Calculations on the reaction O-SnI3* + H2O → O-SnI2(OH)* + HI (co-reactant's ligand exchange; following O-H* + SnI4 → O-SnI3* + HI; the grafted Sn is bonded to one O and two OH of the surface) on hydroxylated β-Ga2O3(010), with 5.8 terminal OH and 5.8 bridging OH per nm² (1.37 nm² cell) with r2SCAN+rVV10 yield an interatomic distance of the newly created Sn-O bond in the reaction product of 2.13 Å.